crystal  space group  system  method  remark  result
α-Al$_2$O$_3$  #167  nitrogen-on-oxygen substitution, total magnetic moment 1 μB for q = +4 and 0 μB for q = +3  r2SCAN  it has rearranged away from the named sites; the same atoms are lower as another defect; an unsure charge correction; one charge would lose its carrier to a band; such values missed their lab check  effective phonon energy (charge +4, along the +4/+3 configuration coordinate) 55 meV; relaxation energy (charge +3, from the geometry of charge +4) 1.71 eV; Huang Rhys factor (charge +3, from the geometry of charge +4) 26; effective phonon energy (charge +3, along the +4/+3 configuration coordinate) 59 meV; emission width at 0 K (electron capture at charge +4) 0.84 eV
elementary step CH$_2$CCH* + * → CH$_2$C* + CH* on Al-terminated Ni$_2$Al$_3$(10$\bar{1}$1)  -  -  harmonic transition-state theory on r2SCAN+rVV10//rev-vdW-DF2  the same calculation in rev-vdW-DF2 missed its lab check on barriers; a much lower path may exist  log10 of the forward rate constant in s⁻¹ (200 °C) -7.9; log10 of the forward rate constant in s⁻¹ (300 °C) -4.2; log10 of the forward rate constant in s⁻¹ (400 °C) -1.6; log10 of the backward rate constant in s⁻¹ (300 °C, per site at unit coverages) -13.3
SiClI(ads) → SiCl(ads) + I(ads) on C54-TiSi$_2$(131) (Si/Ti termination, a < b < c)  -  -  RPBE//rev-vdW-DF2  no saddle was found on the path; further bonds break past the saddle  energy of the proposed path's top above the adsorbed reactant 0.00 eV
clean hexagonal La$_2$O$_3$(0001)  -  surface O atom (bonded to 4 La; 1.0 Å below the adsorbate-free surface's top heavy atom) beside reacted acetylacetone (enol) (split into C5H7O2 (on La) and H (on O)), θ = 0.83 nm⁻²  r2SCAN on r2SCAN+rVV10 geometries  other products may be lower  Bader charge of O (ground state) -1.35 e
monoclinic HfO$_2$  -  defect pair of a lanthanum-on-hafnium substitution and a tin-on-hafnium substitution, charge 0, spin 1/2, about C1 symmetry, nucleus: Hf with 7 O at 2.03 to 2.21 Å, 2.18 Å from the atom with the most spin  r2SCAN on HSE06 geometries  -  net spin on the atom (in its Voronoi cell) -0.006 electrons
monoclinic Ga$_2$O$_3$  -  carbon-on-oxygen substitution, q = -1, S = 1/2, 3-fold coordinated O site with a mean Ga–O distance of 1.87 Å, approximate Cs symmetry  r2SCAN on HSE06 geometries  -  net spin on all the C atoms 0.81 electrons; net spin on all the Ga atoms 0.03 electrons; net spin on all the O atoms 0.16 electrons
InP(110) surface carrying 10.9 adsorbed chlorine atoms per nm², with no adsorbates beforehand  -  reaction Cl(g) → Cl(surface), surface unit cell of 1.47 nm²  HSE06//r2SCAN+rVV10  r2SCAN+rVV10 missed its lab check on metals; a rebuilt layer, which a real surface needn't reach  mean reaction energy (from zero up to this coverage) -2.80 eV
orthorhombic (Pca2_1) ZrO$_2$(001) ferroelectric capacitor with Mo(110) electrodes at zero bias  -  8 cation planes thick, bcc Mo strained to fit the film, abrupt single-domain model, polarization counted from cubic fluorite, with 1/2 O added and 1/2 H added for each outermost cation at its top interface, polarized away from the top interface, planes counted from the interface that the polarization points away from  r2SCAN+rVV10  not checked against measurements  out-of-plane polar cation-anion offset in cation plane 1 0.32 Å; out-of-plane polar cation-anion offset in cation plane 2 0.28 Å; out-of-plane polar cation-anion offset in cation plane 3 0.29 Å; out-of-plane polar cation-anion offset in cation plane 4 0.29 Å; out-of-plane polar cation-anion offset in cation plane 5 0.30 Å; out-of-plane polar cation-anion offset in cation plane 6 0.30 Å